Calculations on one gold atom on an unsupported 1T-phase PtSe2 monolayer with one selenium vacancy on the upper side with HSE06+rVV10 on r2SCAN+rVV10 geometries (remark: the same calculation in r2SCAN+rVV10 missed its lab check) yield a depth of the deepest binding site below the free-atom energy (positive if bound) of 3.46 eV, an energy of the transition state for crossing the sheet, with the free atom as zero of -0.77 eV, an energy of the lowest-energy site referenced to the adatom on the pristine sheet of -2.10 eV and a ΔE_TS for passing through the sheet (ref. adatom on pristine sheet) of 0.59 eV. Calculations on Re_Mo + H adatom pair in a suspended 2H-MoSe2 monolayer with rev-vdW-DF2 (remark: the same atoms are lower as another defect; such values missed their lab check) yield a (0/−1) level relative to the valence band maximum of 1.97 eV, a (0/−1) level's depth below the conduction band minimum of -0.47 eV and an ε(0/-1) vs. vacuum of -3.57 eV. With r2SCAN on r2SCAN+rVV10 geometries, we obtain for a surface Mo atom (bonded to 10 Mo, and to Cl of the adsorbate; level with the adsorbate-free surface's top heavy atom; one of 4 alike) beside reacted TiCl4 (split into Cl2Ti (on Mo) and 2 × Cl (on Mo)) on clean Mo(110) (surface concentration Γ = 0.89 nm⁻²) (remark: other products may be lower) a Bader effective charge of molybdenum in the ground state of 0.13 e, a Bader charge on core-ionised Mo, counting the hole's positive charge of -0.30 e and a difference between the highest and lowest initial-state Mo 3d5/2 shifts of like atoms of 0.06 eV. With DFT-r2SCAN, we obtain for an O atom (bonded to 1 In, 1 Ga and 2 Zn; to 1 In and 3 Zn without the defect; 3.42 Å from the defect) at interstitial H (charge -1; as a hydroxyl; nearest metals Zn at 2.5 Å, Zn at 2.6 Å, Ga at 2.7 Å, Zn at 2.8 Å and Ga at 3.2 Å) in melt-quenched amorphous InGaZnO4 (quench rate 3 K/ps) (remark: not checked against measurements; a learned potential made the glass; metals trap two of the electrons, and in HSE06 such forms are almost never as stable as charge +1; includes a lasting rearrangement of the glass; without the cell's charged background, about 0.2 eV higher per unit of positive charge; with the core hole its sign may differ) an O 1s BE shift (initial state only) vs. mean O BE of the defect-free film of -0.20 eV and an O 1s binding energy shift without final-state effects, relative to the same atom in the absence of the defect of 0.00 eV. Calculations on the reaction W((CH3)3CN)2(N(CH3)2)2(g) + H2(g) → W(s) + 2 CH3C(CH2)CH3(g) + 2 CH3NCH2(g) + 2 NH3(g) with ωB97M-V with measured sublimation enthalpies (remark: this method missed its lab check) yield a reaction enthalpy at 298 K of 1.65 eV. With rev-vdW-DF2//r2SCAN+rVV10, we obtain for the ligand transfer O* + Hhfac → O-H* + hfac*, which hands hfac to a top Si atom (originally bonded to 4 O) on amorphous SiO2 with 1.4 free OH per nm² (1.45 nm² cell) (remark: not checked against measurements; a higher saddle may lie on the way; one patch of a glass that a learned potential made; the barrier may be largely the molecule's release from another site; the site is in a strained three-membered ring; the surface is metastable, as it has a lower form) an E(TS) − E(adsorbed state) of 0.99 eV, a transition-state energy vs. reactants at infinite separation of 0.13 eV and a highest overall barrier between any state and a later state on the energy profile of 0.99 eV. Calculations on the reaction O-[C3H9Si]* + Hf(NMe2)4 → O-Hf(NMe2)3* + [C3H9Si]NMe2 (Hf(NMe2)4 = tetrakis(dimethylamido)hafnium) at a full inhibitor layer of (dimethylamino)trimethylsilane (bound by SiMe3(NMe2) + H* → SiC3H9* + C2H7N; 3.9 per nm²), less one molecule per cell, on a-Ta2O5 slab with 4.7 surface OH per nm² (supercell area 1.27 nm², p_gas = 10 Pa) with transition-state theory on optB88-vdW//r2SCAN+rVV10 (remark: not checked against measurements; from a constrained structure, not a true saddle; one patch of a glass that a learned potential made; the slab has a lower form; with estimated vibrations) yield a lg(k/s⁻¹) for the reaction starting from the adsorbed state, 250 °C of -9.5. With DFT-r2SCAN, we obtain for a silicon substitutional on niobium in NNb in P-6m2 (rich limits from the elemental reference phases or the onset of spontaneous vacancy formation, neglecting secondary compound phases) (remark: not checked against measurements) a dissolution energy of Si from bulk Si (Nb-rich) of 4.48 eV and a dissolution energy of Si from bulk Si (N-rich) of 1.82 eV. With r2SCAN + T-matrix and Boltzmann transport, we obtain for iron at an interstitial site in bixbyite In2O3 (defect density 1e20 cm-3, +2 charge state, 4 unpaired spins, electron-phonon scattering not included) (remark: this method missed its lab check on dopants that give free carriers; the defect's scattering is probably a little low; leaves out scattering by the defect's spin or reorientation; may not be converged in the phonon mesh; rough, as an atom is too loosely held to be harmonic) a thermal conductivity (lattice part, 200 K) of 11.0 W/mK, a thermal conductivity (lattice part, 400 K) of 6.47 W/mK and a thermal conductivity (lattice part, 600 K) of 4.81 W/mK. Calculations on CH3CH(CH3)NCCH2 on the Ni/Si-terminated (111) surface of NiSi with optB88-vdW//rev-vdW-DF2 (remark: the same calculation in rev-vdW-DF2 missed its lab check) yield a chemisorption or physisorption energy (negative if bound) of -2.69 eV and a formation energy taking CH4(g), NH3(g) and H2(g) as reference states of 3.39 eV. Calculations on the gas-phase reaction InMe2(dmp) + NH3 → InMe2(NH2) + NMe2Pr (dmp: 3-dimethylaminopropyl) with transition-state theory on r2SCAN-D4//PBE0-D3(BJ) (remark: not checked against measurements; the barrier from the reactants' complex may be much higher) yield a log10 of the reaction frequency per molecule (s⁻¹) in 100 Pa of co-reactant at 200 °C of -8.3, a log10 of the reaction frequency per molecule (s⁻¹) in 100 Pa of co-reactant at 300 °C of -6.4 and a log10 of the reaction frequency per molecule (s⁻¹) in 100 Pa of co-reactant at 400 °C of -5.1. With DFT-r2SCAN, we obtain for a Zn atom (bonded to 4 O; 3.77 Å from the defect) at an O vacancy holding one H (charge +1; as H on metal; the missing O was bonded to 1 In and 3 Zn; nearest metals Zn at 1.9 Å, In at 1.9 Å, Zn at 2.1 Å, Zn at 2.6 Å and Zn at 3.3 Å) in a-InZnO (In:Zn = 1:1) (remark: not checked against measurements; a learned potential made the glass; without the cell's charged background, about 0.2 eV higher per unit of positive charge; with the core hole its sign may differ) a Zn 1s BE shift (initial state only) vs. mean Zn BE of the defect-free film of -0.15 eV and a Zn 1s binding energy shift without final-state effects, relative to the same atom in the absence of the defect of 0.04 eV. With LAK on r2SCAN geometries, we obtain for an O atom (bonded to 3 Ga; 2.79 Å from the defect) at an O vacancy holding one H (charge -1; as H on metal; the missing O was bonded to 3 Ga; nearest metals Ga at 1.9 Å, Ga at 2.0 Å, Ga at 2.6 Å, Ga at 3.2 Å and Ga at 3.4 Å) in a-InGaO (In:Ga = 1:5) (remark: such values missed their lab check; a learned potential made the glass; metals trap two of the electrons, and in HSE06 such forms are almost never as stable as charge +1) a ¹⁷O quadrupolar coupling constant C_Q of 4.93 MHz. With r2SCAN-D4//PBE0-D3(BJ), we obtain for the gas-phase reaction RhCl(cod) → Rh(cod) + Cl (cod: 1,5-cyclooctadiene) (remark: not checked against measurements) a bond dissociation enthalpy at 298 K of 412.1 kJ/mol. Calculations on the P + Cl system (two neutral atoms in free space) (head-on impact, CM-frame energies, lowest electronic state obtained) with scalar-relativistic r2SCAN (remark: not checked against measurements) yield a minimum interatomic separation R_min in a collision at 1 eV of 1.551 Å, a minimum interatomic separation R_min in a collision at 3 eV of 1.492 Å, a minimum interatomic separation R_min in a collision at 10 eV of 1.362 Å, a minimum interatomic separation R_min in a collision at 30 eV of 1.182 Å, a minimum interatomic separation R_min in a collision at 100 eV of 0.925 Å and a minimum interatomic separation R_min in a collision at 300 eV of 0.651 Å. With PBE0-D3(BJ)//ωB97X-D3(BJ), we obtain for the gas-phase oxidative addition Co(CO)3 + HCl → CoHCl(CO)3 (remark: the same calculation in ωB97M-V missed its lab check on transition metals' reaction enthalpies; the path may end in a higher isomer of the product) a Δ_rH(298 K) of -53.2 kJ/mol. Calculations on the reaction Rh(C2H4)2(Cp)* → Rh(cyclo[CCHCHCHCH])(C2H4)2* + H* on Al/Rh-terminated RhAl(110) with RPBE//rev-vdW-DF2 yield an E_a,app (from the gas-phase reactant) of 1.05 eV. Calculations on MeOH adsorbed on AlN(0001), with NH2 on three in four of the top Al atoms and NH3 on the rest (coverage 1.00 × 10¹⁴ cm⁻², molecular state) with r2SCAN+rVV10 (remark: the slab has an unscreened polarization field) yield a shortest O-H···N hydrogen bond length, from adsorbate H to acceptor N of 1.89 Å, a largest-magnitude change in O-H bond length on adsorption (signed) of 0.022 Å, a largest-magnitude change in C-H bond length on adsorption (signed) of 0.008 Å and a largest-magnitude change in C-O bond length on adsorption (signed) of -0.005 Å. Calculations on the gas-phase dissociative ionization e⁻ + ZnMe(OH) → Zn(OH) + CH3⁺ + 2 e⁻ with r2SCAN-D4//ωB97X-D3(BJ) (remark: not checked against measurements) yield a minimum energy thermochemically required for the reaction at 0 K of 13.18 eV. With DFT-r2SCAN, we obtain for AlN (wurtzite), Sc content 33.3% of cation sites (ε = +3% (biaxial), (0001) film, Al32Sc16N48 SQS supercell, collective wurtzite-to-wurtzite inversion via the layered-hexagonal geometry) a P_sp (half the switching charge along c) of 88.4 μC/cm2. With optB88-vdW//rev-vdW-DF2, we obtain for the surface reaction HCO_ads → CH_ads + O_ads on single-crystal Ru(0001) (remark: the same calculation in rev-vdW-DF2 missed its lab check) an intrinsic activation energy of the surface step, from the adsorbed reactant of 0.83 eV. Calculations on the transition state of the gas-phase abstraction MoBr4 + SiH3 → MoBr3 + SiH3Br (quartet path) with ωB97X-D3(BJ) yield a d(Mo–Br) of the breaking bond of 2.46 Å, a Mo-Br Mayer bond order (breaking bond) of 0.82, a bond-forming Si···Br distance of 2.58 Å and a MBO of the forming Si–Br bond of 0.51. Calculations on dissociative electron attachment to gas-phase PH2(OH) yielding H⁻ and PH(OH) with ωB97M-V//ωB97X-D3(BJ) (remark: not checked against measurements) yield a minimum energy thermochemically required for the reaction at 0 K of 2.49 eV. With B3LYP-D4/C-PCM, we obtain for the second intermediate in the aqueous cleavage of the Ge-Si bond of Ge(SiH3)(OH)2-SiH3 (a cluster model of SiGe) by HF (3 further explicit waters, etchant at 1 mol/L, associative path; at this point: with the bond broken and a new group on the center) an internuclear distance of the scissile Ge–Si bond to the leaving group of 4.150 Å, an interatomic distance between Ge and F in the new bond of 1.794 Å and an angle subtended at the central atom by the added group and the leaving group of 115 °.